Calculated properties

Compound & Functional & Remark & Segregation energy from the same defect in bulk NiSi (negative if bound) [eV] \\
\hline
diffusion of the pair of substitutional S and a vacancy on Si sites along the (101) twin boundary in MnP-type NiSi & RPBE & not checked against measurements & -0.13 \\